DFT results

When a neutral Mg vacancy in Mg2CdSe3 (Cmc21) (Mg-rich) is calculated with DFT (r2SCAN), the defect formation energy is 5.6 eV.